First-principles data

crystal	space group	case	functional	remark	result
La<sub>2</sub>Sc<sub>2</sub>Bi<sub>2</sub>P	I4/mmm	-	r2SCAN meta-GGA	-	cell parameter a 4.894 Å; unit-cell parameter c 16.86 Å
Sc<sub>2</sub>Ni<sub>4</sub>GaGe<sub>3</sub>	P-4m2	In<sub>Ge</sub> (4-fold site), 1 in 12	DFT (PBEsol)	-	average DOS within approximately ±0.4 eV of the Fermi level 0.655 states/eV per atom
ordered In<sub>0.25</sub>Ga<sub>0.75</sub>Se<sub>0.875</sub>S<sub>0.125</sub>	P3m1	Cl<sub>Se</sub> (site 3 of 7), 1 in 21	r2SCAN meta-GGA	doubtful: it includes the strain energy of another functional's geometry	substitutional energy 1.1 eV
Cs2AuBr7	I4/mmm	(100) surface, 8.0 Å film	DFT (PBEsol)	-	E<sub>surf</sub> 0.1 J m⁻²
FeRh<sub>2</sub>Al<sub>3</sub>	P4/mmm	-	SevenNet-0 (machine-learned potential)	-	V/N 13 Å³ per atom
ordered W<sub>0.875</sub>Mo<sub>0.125</sub>	R-3m	neutral v<sub>Mo</sub>, 32-atom cell	HSE06 hybrid DFT	doubtful	average DOS within approximately ±0.4 eV of the Fermi level 0.331 states/eV per atom
Pb6SnS3Se4	P1	neutral S-on-Pb antisite (site 1 of 6), 28-atom cell, from the pure elements	r2SCAN meta-GGA	-	defect formation energy 2.2 eV
BaAl<sub>2</sub>Sn<sub>2</sub>	I4/mmm	neutral Sn<sub>Al</sub>, 25-atom cell, from the pure elements	DFT-LDA	doubtful: it includes the strain energy of another functional's geometry	defect formation energy 0.2 eV
UPb<sub>2</sub>	Cmmm	(100) facet, 9.0 Å film	HLE17	doubtful	net magnetization 0.0 μ_B/atom
IrSbP	P21/c	(010) surface, 9.3 Å film	DFT (PBEsol)	-	WF 4.9 eV
C15 ZrMo2	Fd-3m	V substituting for Zr, 1 in 8	PET-OMat-S (machine-learned potential)	-	substitutional energy 1.5 eV
Y<sub>2</sub>ZnAl	Fm-3m	-	SevenNet-0 (machine-learned potential)	-	formation energy from the elements -0.4 eV/atom
Mg<sub>4</sub>YAg	Pmma	-	DFT-LDA	-	average DOS within approximately ±0.4 eV of the Fermi level 0.518 states/eV per atom
Bi<sub>6</sub>Se<sub>4</sub>S<sub>2</sub>Te<sub>3</sub>	Cm	-	HSE06+D3	-	Bi<sub>2</sub>Se<sub>2</sub>Te–Bi<sub>2</sub>S<sub>2</sub>Te mixing energy (R3m endmembers as reference) 3.736 meV/atom
K<sub>3</sub>InCl<sub>6</sub>	R-3	neutral Cu<sub>i</sub>, 30-atom cell, from the pure elements	DFT (PBEsol)	-	defect formation energy 1.8 eV
Hf6Si2P	P-62m	-	PET-OMat-S (machine-learned potential)	-	C<sub>44</sub> 88.67 GPa; Poisson's ratio (Voigt–Reuss–Hill average) 0.287; longitudinal sound speed in the polycrystalline material 4.526 km s⁻¹; transverse sound velocity v<sub>t</sub> of the polycrystalline aggregate 2.474 km s⁻¹; Debye characteristic temperature from elastic data 310.1 K